First-principles data

r2SCAN run on CuZrSiAs in #129, r2SCAN structure finished: G/A (ballistic) across (001) = 0.141 ×10¹⁵ S/m², G/A (ballistic) across (100) = 0.290 ×10¹⁵ S/m², G/A (ballistic) across (110) = 0.255 ×10¹⁵ S/m², G/A (ballistic) across (101) = 0.277 ×10¹⁵ S/m², G/A (ballistic) across (111) = 0.250 ×10¹⁵ S/m²
RPBE on r2SCAN geometries run on AlTa₂C in #194, W diffusion via vacancies, on Al's site, paired with a vacancy of Al (remark: the same calculation in r2SCAN missed its lab check) finished: diffusion activation energy at constant vacancy concentration = 1.38 eV
ωB97M-V//r2SCAN+rVV10 run on non-crystalline SiO₂ with 4.1 surface OH groups per square nanometer, reaction O-H* + SiHCl3 → O-SiHCl2* + HCl, 1.45 nm² cell (remark: r2SCAN+rVV10 missed its lab check on barriers; one patch of a glass that a learned potential made; the reference surface relaxed to a lower form; the slab has a lower form) finished: transition-state level, with the zero of energy at the separated reactants = 0.19 eV
r2SCAN ΔSCF on r2SCAN+rVV10 geometries run on non-crystalline HfO₂ carrying 6.7 OH per nm² of surface, C atom (bonded to 3 H and Si; one of 3 alike) of intact adsorbed SiMe3(NMe2), coverage 0.84 per nm² (remark: not checked against measurements; one small patch, and a learned potential made the glass) finished: shift in carbon 1s binding energy from its value for C bonded to 3 H and one Si in N,N-dimethyltrimethylsilylamine vapour = -0.64 eV, initial-state C 1s CLS (ref.: C bonded to 3 H and Si in gas-phase DMATMS) = 0.29 eV, final-state contribution to the C 1s core-level shift relative to C bonded to 3 H and Si in gas-phase SiMe3(NMe2) = -0.93 eV
PBEsol run on Si(100)-(2×1):H,OH (one of each per dimer, OH at the same end of every dimer in a row), band of the bend of OH bonded to Si (one mode per cell) at the reacting site after the step O-H* + HfCl4 → O-HfCl3* + HCl, 1.2 nm² cell (remark: the product may have lower forms) finished: vibrational frequency in the harmonic approximation = 835 cm-1
PBEsol on r2SCAN geometries run on ScAl₃ in #221, lithium impurity atoms dissolved, rich limits set by the pure elements or spontaneous vacancies, ignoring other compounds (remark: the same calculation in r2SCAN missed its lab check) finished: activation energy for Al-vacancy-mediated diffusion at equilibrium under Al-rich conditions, referenced to the most stable site = 3.23 eV, equilibrium activation energy for diffusion by the Al vacancy mechanism, relative to its most stable site (Sc-rich limit) = 2.07 eV
DD-PBE0 on HSE06 geometries run on monoclinic ZrO₂ in #14, point defect Zrᵢ, charge +1, spin 1/2, about C1 symmetry, nucleus: Zr with 7 O at 2.13 to 2.44 Å and 2 Zr at 2.57 to 2.76 Å, part of the defect and with the most spin (remark: hardly checked against measurements for such a metal; the orbital term is left out, and may be large; the isotropic part lacks core polarization) finished: axial hyperfine parameter b of ⁹¹Zr (defined by A∥ = a + 2b) = -18.3 MHz
ωB97M-V//ωB97X-D3(BJ) run on gaseous PH2I, name: iodophosphine finished: VIE = 9.33 eV
PBE0-D3(BJ)//ωB97X-D3(BJ) run on gaseous SeOF4, name: tetrafluorooxoselenium (remark: not checked against measurements) finished: VIE = 13.02 eV, IE_ad = 12.07 eV, EA_vert = 1.69 eV, anion VDE = 5.34 eV
optB88-vdW//r2SCAN+rVV10 run on amorphous Si₃N₄ (4.3 NH₂/nm², 4.3 NH/nm²) after the reaction Mo(cht)(CO)₃ → Mo(cht)(CO)₂* + CO, H2 adsorbed, 1.16 nm² cell (remark: not checked against measurements; one patch of a glass that a learned potential made; the slab has a lower form) finished: non-dissociative adsorption energy (negative if bound) = -0.10 eV
a collision-limit estimate on ωB97M(2)//PBE0-D3(BJ) run on gas-phase reaction SnF4(AsH3) → SnF4 + AsH3 (remark: not checked against measurements) finished: maximum possible log10 k∞ at 200 °C, k∞ in s⁻¹ = 12.1, maximum possible log10 k∞ at 300 °C, k∞ in s⁻¹ = 12.9
ωB97M-V with measured sublimation enthalpies and rev-vdW-DF2's formation energy of the solid run on reaction 31/2 [NiCl2]2(g) + 7 H2(g) + 12 SiH4(g) → Ni31Si12(s) + 62 HCl(g) (remark: this method missed its lab check) finished: reaction enthalpy at 298 K = -40.49 eV
PBEsol run on ZrO₂ (polar orthorhombic, Pca2_1) co-doped with Ga on 3.12% and Sc on 3.12% of cation sites, with charge-compensating vacancies on 1.56% of the O sublattice, stress-free, one quasi-random Zr30GaScO63 cell, single domain, axis 1 the long one and 3 along the polarization as counted from fluorite (remark: not checked against measurements) finished: second-order elastic constant C11 = 339 GPa, second-order elastic constant C22 = 367 GPa, second-order elastic constant C33 = 367 GPa, second-order elastic constant C23 = 126 GPa, second-order elastic constant C13 = 108 GPa, second-order elastic constant C12 = 138 GPa
r2SCAN+rVV10//rev-vdW-DF2 run on decomposition of surface-bound SiH₂OC(CH₃)(CHC(CH₃)(O)) to adsorbed acetylacetonate and adsorbed SiH₂ on nickel (111), acac: acetylacetonate (remark: the same calculation in rev-vdW-DF2 missed its lab check; the saddle has no imaginary mode on a rigid slab) finished: reaction barrier measured from the adsorbed reactant = 0.50 eV
scalar-relativistic r2SCAN run on isolated neutral Ge–Rh atom pair, lowest electronic state found, relative to the separate atoms (remark: not checked against measurements) finished: two-body interaction energy at 1.3 Å separation = 34.92 eV, two-body interaction energy at 1.4 Å separation = 19.82 eV, two-body interaction energy at 1.5 Å separation = 10.33 eV, two-body interaction energy at 1.6 Å separation = 4.383 eV, two-body interaction energy at 1.8 Å separation = -1.515 eV, two-body interaction energy at 2 Å separation = -3.383 eV
transition-state theory on r2SCAN+rVV10 run on non-crystalline TiO₂ with 4.1 surface OH groups per square nanometer, (cyclopentadienyl)tris(dimethylamido)hafnium adsorbed, 1.46 nm² cell, gas at 10 Pa (remark: not checked against measurements; one patch of a glass that a learned potential made; the adsorbed molecule has a nearly broken bond) finished: log10 θeq of the intact molecule at 250 °C, neglecting reactions = -1.5
r2SCAN+rVV10//rev-vdW-DF2 run on reaction MoCp(CO)2(NO)* → Mo(CO)2(NO)* + (Cp)* on Mo(110) precovered with 1.1 (Cp) per nm², 1.75 nm² cell (remark: the same calculation in rev-vdW-DF2 missed its lab check on clean surfaces' barriers; DFT didn't follow the whole path) finished: energy of the activated complex relative to the reactant in the gas phase = -4.07 eV
PBE0-D3(BJ) run on gas-phase reaction SeCl(hmds) → SeCl + hmds, hmds: bis(trimethylsilyl)amido (remark: not checked against measurements) finished: bond-breaking enthalpy at 298 K = 275.3 kJ/mol, entropy of reaction at 298 K and 1 bar = 190 J/(mol K)
r2SCAN run on amorphous InZnO_x (In/Zn = 1/3), O atom (bonded to 4 Zn; 2.89 Å from the defect) at interstitial H (charge -1; as a hydroxyl; nearest metals Zn at 2.2 Å, Zn at 2.4 Å, Zn at 2.4 Å, Zn at 2.4 Å and Zn at 2.4 Å) (remark: such values missed their lab check; a learned potential made the glass; it may ionize in a larger cell; metals trap two of the electrons, and in HSE06 such forms are almost never as stable as charge +1) finished: ¹⁷O quadrupolar coupling constant C_Q = 1.44 MHz, electric field gradient asymmetry parameter = 0.32
r2SCAN run on barium-doped tetragonal Hf₀.₅Zr₀.₅O₂ (space group P42/nmc) with Ba on 3.12% of its cation sites and compensating vacancies on 1.56% of its O sites, clamped to the polar phase's (001) plane at -2% biaxial strain, in its own lowest orientation, one quasi-random Zr16Hf15BaO63 cell (remark: not checked against measurements; the tetragonal cell is distorted, and is tetragonal only on average) finished: shortest edge length of the pseudo-cubic unit cell = 4.953 Å, intermediate axis length of the pseudocubic unit cell = 5.183 Å, longest pseudocubic lattice parameter = 5.232 Å
PBE0-D3(BJ)//ωB97X-D3(BJ) run on the gas-phase ion-pair formation e⁻ + RhMe3 → RhMe2⁺ + CH3⁻ + e⁻ (remark: not checked against measurements; a ground state's spin is unsure) finished: thermochemical threshold at 0 K = 10.35 eV
r2SCAN run on amorphous In-Ga-Zn oxide (In:Ga:Zn = 2:2:1), Ga atom (bonded to 4 O at 1.83 to 1.93 Å), defect-free, quenched sample 2 (remark: such values missed their lab check; a learned potential made the glass) finished: ⁷¹Ga quadrupolar coupling constant C_Q = 16.9 MHz, electric field gradient asymmetry parameter = 0.49
harmonic transition-state theory on RPBE//rev-vdW-DF2 run on the reaction CH2CHNH2* → CHCHNH2* + H* on Si-terminated NiSi2(111) finished: log10 of the forward rate constant in s⁻¹ at 200 °C = 3.9, log10 of the forward rate constant in s⁻¹ at 300 °C = 5.9, log10 of the forward rate constant in s⁻¹ at 400 °C = 7.2, 300 °C reverse rate constant per site at unit coverages, log10(k/s⁻¹) = 2.4, log10 γ at 300 °C, γ = reaction probability per gas-surface collision = -11.2
G0W0 from r2SCAN + r2SCAN relaxation energies run on diamond-cubic Ge, point defect Pd(Ge) (remark: an unsure finite-size correction; spin-orbit coupling matters here, and is left out; less sure for a partly filled d or f shell; not converged with the cell's size; not checked against measurements) finished: (0/−) acceptor level above the valence band = 0.50 eV